Simulation summary

[harmonic transition-state theory on optB88-vdW//rev-vdW-DF2] reaction Mo((CH3)3CN)2(N(CH3)2)2* → Mo((CH3)3CN)2(N(CH3)2)* + N(CH3)2* on Mo(110) precovered with 4.6 NH per nm², A = 1.75 nm² (remark: the same calculation in rev-vdW-DF2 missed its lab check on clean surfaces' barriers; may be too fast, as any rise to the separated fragments isn't counted): 200 °C forward rate constant, log10(k/s⁻¹) = 9.6, 300 °C forward rate constant, log10(k/s⁻¹) = 10.2, 400 °C forward rate constant, log10(k/s⁻¹) = 10.6, base-10 logarithm of the reaction probability per incident gas molecule at 300 °C, if not blocked by the layer = 0.0
[harmonic transition-state theory on r²SCAN+rVV10//rev-vdW-DF2] the reaction HF* + O* → OH* + F* on Ir(111) (remark: the same calculation in rev-vdW-DF2 missed its lab check on barriers): 200 °C forward rate constant per site at unit coverages, log10(k/s⁻¹) = 10.3, 300 °C forward rate constant per site at unit coverages, log10(k/s⁻¹) = 10.6, 400 °C forward rate constant per site at unit coverages, log10(k/s⁻¹) = 10.6
[harmonic transition-state theory on optB88-vdW//rev-vdW-DF2] TiNF2* → TiNF* + F* on N/Ti-terminated TiN(100) (remark: the same calculation in rev-vdW-DF2 missed its lab check on barriers): 200 °C forward rate constant, log10(k/s⁻¹) = -8.4, 300 °C forward rate constant, log10(k/s⁻¹) = -4.7, 400 °C forward rate constant, log10(k/s⁻¹) = -2.1, log10 of the site-normalized backward rate constant in s⁻¹ at unit coverages, 300 °C = 4.5
[harmonic transition-state theory on optB88-vdW//rev-vdW-DF2] CHCHCHC_ads → CHCHC_ads + CH_ads step on the Ru/Si-terminated surface of CsCl-type RuSi(110) (remark: the same calculation in rev-vdW-DF2 missed its lab check on barriers): 200 °C forward rate constant, log10(k/s⁻¹) = -3.5, 300 °C forward rate constant, log10(k/s⁻¹) = -0.6, 400 °C forward rate constant, log10(k/s⁻¹) = 1.5, log10 of the site-normalized backward rate constant in s⁻¹ at unit coverages, 300 °C = 1.1
[harmonic transition-state theory on r²SCAN+rVV10//rev-vdW-DF2] the reaction HCO* → CO* + H* on Al/Ir-terminated IrAl(110) (remark: the same calculation in rev-vdW-DF2 missed its lab check on barriers): 200 °C forward rate constant, log10(k/s⁻¹) = 4.9, 300 °C forward rate constant, log10(k/s⁻¹) = 6.4, 400 °C forward rate constant, log10(k/s⁻¹) = 7.5, log10 of the site-normalized backward rate constant in s⁻¹ at unit coverages, 300 °C = -7.0
[harmonic transition-state theory on r²SCAN+rVV10//rev-vdW-DF2] reaction Si3H8* + I* → SiH3SiH2SiH2* + HI* on Sc/Si-terminated ScSi(010) (axes c < a < b) (remark: the same calculation in rev-vdW-DF2 missed its lab check on barriers; the program warned about an electronic state; only an estimate, as no saddle converged): 200 °C forward rate constant per site at unit coverages, log10(k/s⁻¹) = -15.9, 300 °C forward rate constant per site at unit coverages, log10(k/s⁻¹) = -10.7, 400 °C forward rate constant per site at unit coverages, log10(k/s⁻¹) = -7.1, log10 of the site-normalized backward rate constant in s⁻¹ at unit coverages, 300 °C = 8.3
[harmonic transition-state theory on optB88-vdW//rev-vdW-DF2] the reaction Ta(NH)Cl5* → Ta(NH)Cl4* + Cl* on N-terminated ε-TaN(10-11) (remark: the same calculation in rev-vdW-DF2 missed its lab check on barriers): 200 °C forward rate constant, log10(k/s⁻¹) = 12.1, 300 °C forward rate constant, log10(k/s⁻¹) = 12.2, 400 °C forward rate constant, log10(k/s⁻¹) = 12.2
[harmonic transition-state theory on RPBE//rev-vdW-DF2] surface decomposition of Al(CH3)ClI* to Al(CH3)I* + Cl* on the Al termination of θ-CuAl2(001): 200 °C forward rate constant, log10(k/s⁻¹) = 9.5, 300 °C forward rate constant, log10(k/s⁻¹) = 10.2, 400 °C forward rate constant, log10(k/s⁻¹) = 10.6, log10 of the site-normalized backward rate constant in s⁻¹ at unit coverages, 300 °C = 10.0, log10 of the reactive sticking probability at 300 °C = 0.0
[harmonic transition-state theory on RPBE//rev-vdW-DF2] the reaction HCl* + O* → OH* + Cl* on Al/Rh-terminated RhAl(110) (remark: no saddle, as the path falls straight to the products): 200 °C forward rate constant per site at unit coverages, log10(k/s⁻¹) = 12.1, 300 °C forward rate constant per site at unit coverages, log10(k/s⁻¹) = 12.0, 400 °C forward rate constant per site at unit coverages, log10(k/s⁻¹) = 11.9, log10 of the site-normalized backward rate constant in s⁻¹ at unit coverages, 300 °C = 6.7
[harmonic transition-state theory on rev-vdW-DF2] reaction Me-amd* → CH3NC(CH3)NCH2* + H* on Al/Ni-terminated NiAl(110), Me-amd: N,N'-dimethylacetamidinate (remark: this method missed its lab check on barriers): 200 °C forward rate constant, log10(k/s⁻¹) = 2.5, 300 °C forward rate constant, log10(k/s⁻¹) = 4.3, 400 °C forward rate constant, log10(k/s⁻¹) = 5.5, log10 of the site-normalized backward rate constant in s⁻¹ at unit coverages, 300 °C = 5.8
[harmonic transition-state theory on rev-vdW-DF2] CH3C(CH)OH* → CH2C(CH)OH* + H* on Ru(0001) (remark: this method missed its lab check on barriers): 200 °C forward rate constant, log10(k/s⁻¹) = 7.3, 300 °C forward rate constant, log10(k/s⁻¹) = 8.4, 400 °C forward rate constant, log10(k/s⁻¹) = 9.2, log10 of the site-normalized backward rate constant in s⁻¹ at unit coverages, 300 °C = 5.5
[harmonic transition-state theory on r²SCAN+rVV10//rev-vdW-DF2] NO* dissociation to N* and O* on γ-TiAl(110) with Al termination (remark: the same calculation in rev-vdW-DF2 missed its lab check on barriers; no saddle was found on the path; the slab's lower magnetic state isn't used): 200 °C forward rate constant, log10(k/s⁻¹) = 13.0, 300 °C forward rate constant, log10(k/s⁻¹) = 13.1, 400 °C forward rate constant, log10(k/s⁻¹) = 13.1, log10 of the site-normalized backward rate constant in s⁻¹ at unit coverages, 300 °C = -21.4